Calculated properties

compound & system & functional & remark & total electron-impact ionization cross section at 70 eV [Å²] & total electron-impact ionization cross section at 100 eV [Å²] & total electron-impact ionization cross section at 200 eV [Å²] & total electron-impact ionization cross section at 500 eV [Å²] & total electron-impact ionization cross section at 1000 eV [Å²] \\
\hline
gaseous CH2FCH2 & name: 2-fluoroethyl radical & binary-encounter-Bethe (BEB) theory on G0W0 levels//ωB97X-D3(BJ) & not checked against measurements & 6.35 & 6.43 & 5.39 & 3.31 & 2.05 \\